Simulation summary

Within r2SCAN+rVV10, a surface Si atom (bonded to 3 O and N; 1.8 Å below the surface's top heavy atom) of amorphous Si2N2O with 1.7 NH2, 3.4 OH and 3.4 NH per nm² (remark: one small patch, and a learned potential made the glass; the surface is metastable, as it has a lower form) is found to have a shortest Si–O bond length of 1.62 Å, a max. Si-O bond distance of 1.64 Å and a r(Si-N) of 1.72 Å.